We ran PBEsol on rhombohedral LiHP2O6 (space group R32) and found that its cell parameter a is 4.447 angstrom, its lattice parameter c is 11.83 angstrom, its mass density is 4.080 g/cm³ and its ⟨dNN⟩ is 1.643 angstrom. We ran LDA on rhombohedral NaCrSe2 (space group R-3m) (uniaxial strain ε = +1.5% along [1-100]) (remark: doubtful) and found that its directional harmonic mean hole mass ⟨1/mh*⟩⁻¹ is 2.808 m₀. When trigonal Mo2Se3Te (space group P3m1) ([11-20] axis strained by +1%, remaining dimensions unchanged) is calculated with PBE+D3(BJ), the directional harmonic mean hole mass ⟨1/mh*⟩⁻¹ is 1.097 m₀, the E_strain is 0.985 meV per atom and the uniaxial tensile stress (negative in compression) is 1.653 GPa. We ran PBE on trigonal Cu2InGaO4 (space group P-3m1) (ε_biax = -2.4% in the (0001) plane) and found that its mean atomic volume is 12.3 Å3/atom. When rhombohedral CuAlSn2O6 (space group R3) is calculated with rigid-ion Morse (force field), the mean atomic volume is 10.4 Å3/atom. We ran PBE+D3(BJ) on CdSnS2 (space group R3m) (-1.5% uniaxial strain along [1-100]) (remark: doubtful) and found that its total (electronic + ionic) dielectric constant is 13.4. When monoclinic Sr2GdAs6 (space group P2_1/c) is calculated with PBE+U, the cell parameter a is 6.338 angstrom, the cell parameter along the b axis is 12.30 angstrom, the lattice parameter c is 7.983 angstrom and the β (conventional cell) is 128.1 deg. When monoclinic PtPdSe4 (space group P2_1/c) is calculated with revPBE (remark: doubtful: the gap is so narrow that the bands may be crossed or inverted), the calculated minimum vertical band gap is 0.592 eV. When cubic ZrN (under 4 GPa) is calculated with PBE, the electronic density of states near the Fermi level (within about 0.2 eV) is 0.323 states/eV per atom and the Fermi velocity averaged over the Fermi surface is 10.42 10⁵ m/s. When tetragonal Hf2NbTiO8 (space group P-42m) is calculated with MACE-MPA-0 (machine-learned potential), the lowest optical phonon frequency at Γ (imaginary shown as negative) is 89.84 cm-1. When CoCu2Sn (space group P-6m2) is calculated with rSCAN (remark: not the ground state; doubtful: it includes the strain energy of another functional's geometry), the heat of formation is 0.52 eV atom⁻¹. When trigonal Ge2InGaTe5 (space group P3m1) is calculated with LDA, the heat of formation is -0.15 eV atom⁻¹.